Calculated properties

Compound	Space group	Case	Method	Volume that one added Ga atom takes up [Å³]	Change of the cell's net moment with one Ga atom added [μB]
orthorhombic MgTa2N4	No. 63	interstitial Ga	r²SCAN	14.6	0.00
hexagonal cadmium(II) telluride	-	interstitial Ga	r2SCAN+rVV10	20.5	0.00
hexagonal vanadium(II) sulfide (VS)	No. 194	interstitial Ga	r²SCAN	27.5	1